First-principles data

formula, space group, system, method, total energy per atom referenced to zero strain [meV atom⁻¹], uniaxial tensile stress (negative in compression) [GPa]
bismuth niobate, Cmc2₁, uniaxial [010] strain of +2.25%, PBEsol, 2.028, 2.019